Calculated properties

Zn₃Cu₂PdHf₃ in P-62m | DFT-PBEsol | volume: 15.7 A^3/atom
Pb₄SeTeS₂ in Cmmm | SevenNet-0 (machine-learned potential) | volume: 30.0 A^3/atom
Ga₂AuRhSr in P4/nmm | DFT-PBEsol | volume: 19.8 A^3/atom
Ag2CdPbTe4 in Fmm2 | SevenNet-l3i5 (machine-learned potential) | volume: 36.4 A^3/atom
CuPdHf₄ in P4/mmm | PET-MAD-S 1.6 (machine-learned potential) | volume: 18.9 A^3/atom
Ti2SiO6 in Cc | rigid-ion Morse (force field) | volume: 14.9 A^3/atom
Au₅AgCuPd in C2/c | PET-OMAD-S (machine-learned potential) | volume: 15.9 A^3/atom
Ti3CuZn2CdSi2 in Amm2 | PET-MAD-S 1.6 (machine-learned potential) | volume: 15.1 A^3/atom
WNb₃C₄ in Fmm2 | DFT-r2SCAN | volume: 11.3 A^3/atom
Hg2SiTe4 in I-42m | DFT-HSE06 | volume: 34.7 A^3/atom
Au₄Pd₃Y in Immm | DFT-r2SCAN | volume: 17.4 A^3/atom
Zn₄FeZr₅ in P4/mmm | PET-OMat-S (machine-learned potential) | volume: 18.1 A^3/atom